Simulation summary

* (100) RuNbO$_4$ surface in P$\bar{4}$2$_1$m, 9.6 Å thick film: HSE06 hybrid DFT E$_{vac}$ − E$_{VBM}$ 6.8 eV
* (110) ordered Zr$_{0.8}$Ti$_{0.2}$Zn surface in P4/mmm, 6.9 Å thick film: DFT-LDA workfunction 4.3 eV
* YbZnPb, thin film exposing the (10$\bar{1}$0) face, ~8 Å thick, outermost Zn replaced by Cd: GGA-PBEsol (remark: doubtful) N(E) within ~0.2 eV of E$_F$ 2.521 states/eV per atom
* Cd$_3$PI$_3$ in Pm, P-site Si, substitution level 1/4: r2SCAN meta-GGA energy of substitution 2.2 eV